[r2SCAN with HSE06 band edges] strontium gallium tantalate [I4/m], Ho substitutional on Sr (HoSr), in the growth that favours it most (remark: further charges may be stable): formation energy with Fermi level in mid gap = 0.46 eV